Simulation summary

Within r2SCAN+rVV10, hexagonal CaMg4Te5 (space group P6_3/mmc, #194) (remark: the crystal is unstable) is found to have an energy required to release Te as the elemental solid of 1.98 eV per Te atom.